Within r2SCAN+rVV10 with HSE06 band edges, I4/mcm TlInTe2(100) on F-43m InP(111)B is found to have a valence offset (film less substrate) of 0.698 eV and a conduction offset (film less substrate) of 0.229 eV.
Within r2SCAN+rVV10 with HSE06 band edges, rhombohedral LiTaO3(11-20) on rhombohedral ZnPdF6(11-20) is found to have a valence offset (film less substrate) of 1.33 eV and a conduction offset (film less substrate) of 2.68 eV.
monoclinic ZnWO4(010) on tetragonal TeO2(101) was studied in r2SCAN+rVV10 with HSE06 band edges, where its valence offset (film less substrate) equals -0.461 eV and its conduction offset (film less substrate) equals -0.238 eV.
cubic RbBr(110) on rhombohedral Al2O3(01-12) was studied in r2SCAN+rVV10 with HSE06 band edges, where its valence offset (film less substrate) equals 0.701 eV and its conduction offset (film less substrate) equals -2.13 eV.